Simulation summary

DFT-PBE run on orthorhombic tantala (Pmmn, orthorhombic) (remark: doubtful) finished: shortest Ta–neighbor distance in the first coordination shell = 1.884 angstrom
DFT (LDA) run on orthorhombic Hf2 O8 Ti1 Zr1 (Pmm2, orthorhombic) finished: ΔH_f = -3.77 eV/atom
DFT-PBEsol run on W3Se5S, sheet, +0.5% biaxial strain in its plane (remark: doubtful) finished: electron affinity (EA) = 3.47 eV
MACE-MPA-0 (machine-learned potential) run on ScGaN2 (R-3m), -0.75% uniaxial strain along [0001] finished: V/N = 10.5 A^3/atom
PW91 run on rhombohedral Li2 Mn1 O8 V3 (R3m, rhombohedral), at 4 GPa finished: orientationally averaged effective hole mass (harmonic average) = 2.178 m0, maximum atom-resolved spin moment = 4.212 μB
EAM (force field) run on trigonal Co1 Cu1 Pt1 (P3m1, trigonal), +0.8% biaxial strain in the (0001) plane finished: E(ε) − E(0) = 1.501 meV atom⁻¹, mean in-plane stress (negative in compression) = 2.391 GPa
DFT (r2SCAN) run on FeSi-type ruthenium monosilicide finished: min. optical phonon freq. at Γ (imag. as negative) = 165.6 1/cm
PBE+D3(BJ) run on trigonal Se3 Te1 W2 (P3m1, trigonal), +1% biaxial strain in the (0001) plane finished: out-of-plane strain normal to (0001) = -0.399 %